Simulation summary

HSE06 run on MgAgCl3 (space group P-31m) (remark: doubtful: it relaxed to a cell whose proportions differ from the given one's by over 8%) finished: energy of formation = -1.41 eV/atom